First-principles data

compound  space group  case  theory  remark  result
SiSe2  I-42d  Al on Si's site  hybrid DFT (HSE06)  further charges may be stable  (−/0) thermodynamic transition level above the valence band edge 0.34 eV; (−/0) thermodynamic transition level below the conduction band edge 2.93 eV
(Bi<sub>x</sub>Cr<sub>1−x</sub>)<sub>2</sub>S<sub>3</sub> (x = 0.9585)  P1  random mixed crystal  r2SCAN+rVV10  The cell didn't keep the structure that is given, since its atoms moved up to 1.2 Å from their sites, so its values are those of a distorted form  mean atomic volume 26.3 Å³/atom
Ca3Ge2P4  P21/c  (100) surface, ending in Ca (out of CaGe) over half a plane of P, Ge, 2 Ca, Ge (out of CaGe) and P, from the bulk band edges  hybrid DFT (HSE06)  -  ionization potential (IP) 2.18 eV
triclinic C<sub>10</sub>H<sub>12</sub>Cl<sub>2</sub>CuN<sub>4</sub>O<sub>2</sub>  P-1  neutral Cl monovacancy, site 2i at 0.45 0.05 0.3, Cl-rich  r2SCAN+rVV10  -  E<sub>form</sub> 1.75 eV